Simulation summary

According to DFT (r2SCAN), hexagonal HoY₃ (P6₃/mmc, hexagonal) has a shear modulus G of 29 GPa and an E of 70 GPa. At the r2SCAN+U level, forsterite (Mg₂SiO₄) shows a shear modulus G of 84 GPa and an E of 208 GPa. Experiment gives it a shear modulus of 82 GPa (forsterite, 298 K, polycrystalline average) and a Young's modulus of 201 GPa (orthorhombic, polycrystal, 293 K, isotropic average from single-crystal data).